1. SnGe [C2/m]: DFT (PBEsol) computed energy gap 0.00 eV
2. Si5C3Ge2 [I-4m2], -0.8% biaxial strain in the (001) plane: GFN1-xTB (tight binding) (remark: doubtful: the gap is so narrow that the bands may be crossed or inverted) computed energy gap 0.11 eV
3. Sn4AsBr5 [C2/m]: DSH computed energy gap 1.09 eV
4. Rb2AuAgSe2 [C2/m]: WC computed energy gap 1.52 eV